First-principles data

| Crystal | Symmetry | Theory | Remark | Result |
|---|---|---|---|---|
| Fdd2 Sr3As4(110) on Pm-3m BaSnO3(100) | - | r2SCAN+rVV10 | - | work of separation W_sep 1.89 J/m²; minimum distance across the interface d_min 2.54 Å; interface dipole barrier -0.868 eV |
| interface of InSb with HgCdTe (Hg fraction 0.5), (110) orientation, at the in-plane lattice constant of InSb | - | HSE06 + spin-orbit coupling | - | ΔE_v (InSb relative to Hg0.5Cd0.5Te) 0.367 eV; calculated energy gap of InSb 0.0771 eV; calculated energy gap of Hg0.5Cd0.5Te 0.426 eV |
| SnTe(111) (Fm-3m)/Si3N4(10-10) (P6_3/m) stack | - | r2SCAN+rVV10 | - | work of separation W_sep 1.47 J/m²; minimum distance across the interface d_min 2.11 Å; interface dipole barrier -0.951 eV |
| TiN(100) (Fm-3m)/FePt(001) (P4/mmm) stack | - | r2SCAN+rVV10 | - | work of separation W_sep 2.58 J/m²; minimum distance across the interface d_min 1.94 Å; V_CPD -1.70 eV |
| Zr2N | P4_2/mnm, #136 | r²SCAN | - | atomic volume 16.1 Å³/atom |
| Pm-3m ZrRu(100) on P-1 HfZrO4(110) [baddeleyite (110)], fit 3 | - | r2SCAN+rVV10 | this method failed a lab check: work of separation | work of separation W_sep 2.02 J/m² |
| Mo0.75W0.25Se2/ZrSe2 vdW heterojunction | - | HSE06 with r2SCAN's spin-orbit shift | - | calculated energy gap of ZrSe2 1.08 eV; calculated energy gap of Mo0.75W0.25Se2 1.78 eV |
| P-4m2 AlInP2(001) [zincblende (100)] on R-3m Ba2NF(10-14) | - | r2SCAN+rVV10 | - | work of separation W_sep 1.41 J/m²; minimum distance across the interface d_min 2.21 Å; interface dipole barrier 2.88 eV |
| Ta(110)–NaF(001) interface | - | r2SCAN+rVV10 | this method failed a lab check: a work of adhesion's change between two substrates | work of separation W_sep 0.420 J/m²; work of adhesion W_ad (at most 2γ_metal) 0.425 J/m²; θ_c 148 ° |
| Mo3Cu in contact with a-ZrO2 | - | r2SCAN with HSE06 band edges | a learned potential made the glass; doubtful | barrier height Φ_Bp 3.89 eV |
| MoS2/BiBrTe vdW heterojunction | - | r2SCAN+rVV10 with HSE06 band edges | - | ΔE_c (MoS2 relative to BiBrTe) 0.374 eV |
| TaN(100) (Fm-3m)/InSb(100) (F-43m) contact | - | r2SCAN+rVV10 with HSE06 band edges | this method failed a lab check: a barrier's change between two metals on one substrate | barrier height Φ_Bn -0.0773 eV; barrier height Φ_Bp 0.166 eV |
| Fd-3m NdPt2(111) on P63mc AlN(11-20) | - | r2SCAN+rVV10 | this method failed a lab check: work of separation | work of separation W_sep 2.12 J/m² |
| CaSi/ZnS(001) interface | - | r2SCAN with HSE06 band edges | this method failed a lab check: a barrier's change between two contacts on one III–V crystal; this method failed a lab check: a barrier's change between two nitrides or other such compounds on Si or Ge | barrier height Φ_Bn 0.756 eV; barrier height Φ_Bp 2.60 eV |
| P63/mmc C(0001) on P-3m1 Ge2Sb2Te5(0001) | - | r2SCAN+rVV10 | this method failed a lab check: work of separation | work of separation W_sep 0.307 J/m² |
| Zn2V2O7(021) (C2/m)/SrN2O6(110) (Pa-3) stack | - | r2SCAN+rVV10 | - | work of separation W_sep 0.603 J/m²; minimum distance across the interface d_min 2.08 Å; interface dipole barrier 0.554 eV |
| CaWO4(001) (I4_1/a)/GeAsSe(001) (Pnna) stack | - | r2SCAN+rVV10 | - | work of separation W_sep 0.336 J/m²; minimum distance across the interface d_min 3.10 Å; interface dipole barrier 0.258 eV |
| Im-3m Mo(110) on Fd-3m C(110) | - | r2SCAN+rVV10 | - | minimum distance across the interface d_min 2.08 Å |
| Fm-3m LiCl(100) on R-3m B6P(10-11) | - | r2SCAN+rVV10 | - | minimum distance across the interface d_min 1.90 Å; interface dipole barrier -3.27 eV |
| CaO(100) (Fm-3m) deposited on TiO2(100) (P4_2/mnm) | - | r2SCAN+rVV10 with HSE06 band edges | - | ΔE_v (CaO relative to TiO2) 2.22 eV; ΔE_c (CaO relative to TiO2) 4.15 eV |
| HfCuSi2 | P4/nmm, #129 | r²SCAN | - | bulk modulus K 143 GPa |
| Fm-3m Cu(100) on Fm-3m LiBr(100) | - | r2SCAN+rVV10 | - | minimum distance across the interface d_min 2.80 Å; interface dipole barrier 0.688 eV |
| K2PdCl4(201) (P4/mmm)/CsGeI3(11-20) (R3m) stack | - | r2SCAN+rVV10 | - | work of separation W_sep 0.198 J/m²; minimum distance across the interface d_min 2.86 Å; interface dipole barrier -0.473 eV |
| Np4Ru7Sb6 | Im-3m, #229 | r²SCAN | - | formation energy from the elements -0.53 eV/atom |